First-principles data

[DFT-r2SCAN] Ge1 Rh2 Si1 Y1 (space group I4mm): width of the hyperbolic region = 0.00 eV, average interband contribution to Im(ε) in the 800–2500 nm range = 31
[DFT-r2SCAN] Au6 Li5 Sn1 (space group Immm): width of the hyperbolic region = 0.00 eV, average interband contribution to Im(ε) in the 800–2500 nm range = 56
[DFT-r2SCAN] Ba5 Pt2 Zn5 (space group C2/m): width of the hyperbolic region = 0.00 eV, average interband contribution to Im(ε) in the 800–2500 nm range = 30
[DFT-r2SCAN] In1 Mg4 Pd2 (space group P63/mmc): width of the hyperbolic region = 0.00 eV, average interband contribution to Im(ε) in the 800–2500 nm range = 40
[DFT-r2SCAN] In2 La1 Mg2 (space group I4/mmm): width of the hyperbolic region = 0.00 eV, average interband contribution to Im(ε) in the 800–2500 nm range = 36
[DFT-r2SCAN] Sr3Zn4Sn2 (space group C2/m): width of the hyperbolic region = 0.00 eV, average interband contribution to Im(ε) in the 800–2500 nm range = 23
[DFT-r2SCAN] N1 Pd1 Rh1 Sr2 (space group P4/mmm): width of the hyperbolic region = 0.00 eV, average interband contribution to Im(ε) in the 800–2500 nm range = 20
[DFT-r2SCAN] Al19 Au1 La5 (space group I4mm): width of the hyperbolic region = 0.00 eV, average interband contribution to Im(ε) in the 800–2500 nm range = 48